Compound	Space group	Case	Theory	Result
(001) GdLiO2 surface	Pnma, #62	slab thickness = 7.9 Å	HSE06 hybrid DFT	E_vac − E_VBM 5.2 eV
(100) CuGaPd surface	I4mm, #107	slab thickness = 6.2 Å	GGA-PBEsol	E_vac − EF 4.5 eV
AuGa3Ti4	P4/mmm, #123	-	r2SCAN meta-GGA	cell length a 2.822 Å; lattice parameter c 15.82 Å; theoretical density 7.875 g/cm³; mean nearest-neighbour distance 2.786 Å; Au–neighbour distance averaged over the 12 closest atoms 2.855 Å
(110) Fe2MoPt3 surface	P4/mmm, #123	slab thickness = 3.8 Å	EAM (force field)	surface energy per unit area 2.6 J/m²